Computed values

## Zr(NMe2)4 adsorbed on hydroxylated wurtzite ZnO(0001), with 5.6 bridging OH per nm², coverage 0.92 per nm², intact
r²SCAN+rVV10 results
remark: the slab has an unscreened polarization field; a bond of the surface opens
net Bader charge of the adsorbate: 0.12 e
vacuum level shift upon adsorption: 1.27 eV